First-principles data

[r²SCAN ΔSCF on r²SCAN+rVV10 geometries] bare TiN(100), surface Ti atom (bonded to 5 N, and to Si of the adsorbate; 0.1 Å below the adsorbate-free surface's top heavy atom) beside intact adsorbed Si2Cl6, coverage 0.86 per nm² (remark: its lab check passed, but had no case like this; partly dissociated, with a bond stretched by over 18%; its calibration, in a metal, may not carry over): Ti 2p3/2 XPS peak position on a Fermi-referenced binding-energy scale calibrated with one measured line = 454.65 eV
[PBEsol ΔSCF on r²SCAN+rVV10 geometries] TiSi2(001) (Strukturbericht C54, clean surface), surface Ti atom (bonded to H and 8 Si, and to Ge of the adsorbate; level with the adsorbate-free surface's top heavy atom) beside reacted GeH4 (split into GeH3 (on Si and Ti) and H (on Si and Ti)), adsorbate coverage of 0.64 per nm² (remark: its lab check passed, but had no case like this; the thin slab distorts; the surface is metastable, as it has a lower form; its calibration, in a metal, may not carry over; other products may be lower): Ti 2p3/2 XPS peak position on a Fermi-referenced binding-energy scale calibrated with one measured line = 453.70 eV
[r²SCAN ΔSCF] TiN(001)/m-HfO2(010)/TiN(001) (+3.7 O/nm²), Ti atom (bonded to 2 O at 1.93 to 2.21 Å and 4 N at 2.02 to 2.25 Å; bonded to the added O; in the electrode's outer plane) at O on N's site (in the electrode's outer plane) in a stack (remark: atoms' shifts narrowly missed their lab check; one small model of the interface): Fermi-level-referenced Ti 2p3/2 binding energy (calibrated with one measured line) = 455.90 eV, Ti 2p core-level shift relative to the mean binding energy inside the defect-free electrode = 0.93 eV